Calculations on the reactant complex of the gas-phase abstraction Ru(C6H6)(chd) + NH2 → Ru(cyclo[CH2CHCHCHCHCH])(C6H6) + NH3 (doublet; chd: 1,3-cyclohexadiene) with ωB97M-V//ωB97X-D3(BJ) (remark: not checked against measurements) yield a H(298 K) − ΣH(free reactants, 298 K) of -11.3 kJ/mol.